Task: estimate the r²SCAN result for Ti at the Σ9 (221)[1-10] symmetric tilt grain boundary in fcc Rh (substituting for Rh 0.6 Å from the boundary plane, one solute atom per 0.87 nm²) (remark: this method missed its lab check).
Answer: segregation energy relative to a substitutional site in bulk Rh (negative = favorable segregation) 0.24 eV